Calculated properties

* amorphous InGaZnO4 of low density (5.24 g/cm³), O atom (bonded to 2 In and 2 Zn; 3.58 Å from the defect) at interstitial H (charge +1; as a hydroxyl; nearest metals Ga at 2.5 Å, Zn at 2.5 Å, Zn at 2.9 Å, In at 3.1 Å and In at 3.4 Å): HSE06 on r2SCAN geometries (remark: such values missed their lab check; a learned potential made the glass) ¹⁷O quadrupole coupling constant (C_Q) 2.16 MHz